{"formula": "(010)-oriented monoclinic Ca2NiWO6 surface", "sg": "P21/c", "case": "thickness t = 8.3 Å", "xc": "PBEsol+DMFT", "maximum long-time d-shell magnetic moment in the paramagnetic phase [Bohr magnetons]": 1.867, "maximum instantaneous local moment of a d shell [Bohr magnetons]": 1.910}
{"formula": "PtTe2", "sg": "P-3m1", "case": "Ga substituting for Pt, 1 in 9", "xc": "r²SCAN", "cell parameter a [Å]": 4.037, "cell length c [Å]": 5.616, "doped-site bond distance d_avg, averaged over the 6 nearest neighbours [Å]": 2.781, "relative change in mean atomic volume [%]": 1.033}
{"formula": "hexagonal WSi2", "case": "substitutional rhodium on the silicon site, 1/18 substitution", "xc": "mBEEF", "remark": "doubtful: it includes the strain energy of another functional's geometry", "substitution energy E_sub [eV]": 0.0}
{"formula": "tetragonal Ti2TaFe", "sg": "P4/mmm", "case": "neutral antisite titanium on the tantalum sublattice, 32-atom supercell, elemental reference states", "xc": "GGA-PBEsol", "formation enthalpy [eV]": -0.1}
{"formula": "Ba4Mg3", "sg": "I4/mmm", "xc": "r²SCAN", "density of states within about 0.2 eV of the Fermi energy [states/eV per atom]": 0.799}
{"formula": "(010)-oriented orthorhombic TiCo6Al5 surface", "sg": "Cmmm", "case": "thickness t = 12.0 Å", "xc": "HSE12", "work function Φ [eV]": 4.8}
{"formula": "(100)-oriented monoclinic Cu2In2Sb surface", "sg": "C2/m", "case": "thickness t = 17.2 Å", "xc": "r²SCAN", "remark": "doubtful: it includes the strain energy of another functional's geometry", "surface energy σ [J m-2]": 0.5}
{"formula": "CsAuTe", "sg": "Pmma", "case": "(001) surface, 14.5 Å film", "xc": "r²SCAN", "E_vac − E_VBM [eV]": 3.6}
{"formula": "(101)-oriented tetragonal ScHf4Rh5 surface", "sg": "P4/mmm", "case": "thickness t = 9.5 Å", "xc": "HSE", "density of states within about 0.2 eV of the Fermi energy [states/eV per atom]": 0.488}
{"formula": "tetragonal YRhAl5", "sg": "P4/mmm", "case": "substitutional cadmium on the aluminum site (12-fold site), x_Cd = 10%", "xc": "GGA-PBEsol", "density of states within about 0.4 eV of the Fermi energy [states/eV per atom]": 0.288}
{"formula": "monoclinic ZrSnS4", "sg": "P21", "xc": "HSE", "calculated widest DOS gap near the Fermi level EF [eV]": 1.541, "calculated gap between the highest occupied and lowest unoccupied levels [eV]": 1.541}
{"formula": "triclinic Mg5Pd4In4", "sg": "P-1", "case": "neutral magnesium vacancy defect (site 1 of 2), 26-atom simulation cell", "xc": "GGA-PBEsol", "remark": "doubtful", "density of states within about 0.4 eV of the Fermi energy [states/eV per atom]": 0.310}